Calculated properties

tetragonal AlGaAs2(112) [zincblende (110)] on a tetragonal Ga2AsP(112) [zincblende (110)] substrate, fit 3 / r2SCAN+rVV10 with dielectric-dependent hybrid r2SCAN band edges (remark: not checked against measurements) / ΔEv (AlGaAs2 relative to Ga2AsP) -0.08 eV / ΔEc (AlGaAs2 relative to Ga2AsP) -0.07 eV
La2Ni3 contact on β-Ga2O3(-201) / r²SCAN / specific interface energy γi -3.64 J/m^2
orthorhombic Cu2GeTe3(010)/cubic InAs(110) / r2SCAN+rVV10 / closest atomic contact across the interface 2.35 Å / interface dipole -0.26 eV
V(110)/monolayer α-In2Se3 (octahedral In down) junction / r2SCAN+rVV10 (remark: the sheet didn't stay whole) / ideal work of separation (unrelaxed) 5.618 J/m^2 / interlayer spacing at the contact 1.872 Å / work function Φ of the contact 4.947 eV / change in vacuum level upon adsorption of the 2D material -0.489 eV
tetragonal CdSiAs2(110)/hexagonal CdS(10-10) / r2SCAN+rVV10 / separation work 0.54 J/m^2 / closest atomic contact across the interface 2.31 Å / interface dipole -0.22 eV
CuAu(101) on a TaB(101) (CrB structure) substrate / r2SCAN+rVV10 / ideal work of separation (W_sep) 3.24 J/m^2 / metal–substrate work of adhesion Wa (not exceeding 2σ_metal) 2.81 J/m^2 / equilibrium wetting angle θeq 0 degrees / metal–substrate distance 1.66 Å
P63/mmc Ti2AlN(10-10) on P42/mnm GeO2(100) / r2SCAN+rVV10 (remark: this method failed a lab check: work of separation) / separation work 2.69 J/m^2
interstitial Cl at the TiC(111)/4H-SiC(0001) interface, at a coverage of 0.76 × 10¹⁴ atoms cm⁻² / r²SCAN (remark: an idealized interface; this method failed its lab check on Si and Ge) / energy change on moving the dopant from bulk 4H-SiC to the interface -5.44 eV / energy to transfer the dopant from the TiC interior to the interface 1.28 eV / change in n-type Schottky barrier height (doped − undoped) 0.01 eV
1:2 ordered perovskite Ba3MgNb2O9(11-20) on a cubic Mg2Sn(110) substrate / r2SCAN+rVV10 with HSE06 band edges / ΔEv (Ba3MgNb2O9 relative to Mg2Sn) -3.80 eV / ΔEc (Ba3MgNb2O9 relative to Mg2Sn) 0.42 eV
In(101) on an InTaO4(010) (wolframite structure) substrate / r2SCAN+rVV10 / metal–substrate distance 2.22 Å
GaN channel with an a-Zr0.7Si0.3O2 dielectric / r²SCAN (remark: a learned potential made the glass) / mass density of the insulator 4.330 g/cc / electronic contribution to the insulator's dielectric constant 3.728
tetragonal Ta3B2(111)/orthorhombic BaCO3(100) / r2SCAN+rVV10 (remark: this method failed a lab check: work of separation) / separation work 1.29 J/m^2
hexagonal VP(10-10)/cubic PbS(110) / r2SCAN+rVV10 (remark: this method failed a lab check: work of separation) / separation work 0.85 J/m^2
GaN channel with an a-Hf0.7Ta0.3O2.15 dielectric / r2SCAN with hybrid band edges (remark: a learned potential made the glass; this method failed a lab check: barrier for electrons) / electron injection barrier 1.465 eV
orthorhombic CaCl2(010)/orthorhombic ZnSb(010) / r2SCAN+rVV10 / separation work 0.26 J/m^2 / closest atomic contact across the interface 2.47 Å / interface dipole 0.61 eV
hexagonal Tc(0001)/tetragonal ZnF2(101) / r2SCAN+rVV10 / closest atomic contact across the interface 2.19 Å / interface dipole -0.76 eV